Computed values

* InGaZnO4 with an amorphous structure, O atom (of a hydroxyl; neighbours Zn at 1.94 Å (which has 4 O), Ga at 1.94 Å (5 O); H at 0.994 Å; 0.99 Å from the defect) at interstitial H (charge -1; as a hydroxyl; nearest metals Zn at 2.4 Å, Ga at 2.5 Å, Ga at 2.7 Å, Zn at 2.9 Å and Zn at 2.9 Å): LAK on r2SCAN geometries (remark: such values missed their lab check; a learned potential made the glass; it may ionize in a larger cell; metals trap two of the electrons, and in HSE06 such forms are almost never as stable as charge +1) C_Q (e²qQ/h) of ¹⁷O 5.49 MHz, η_Q 0.83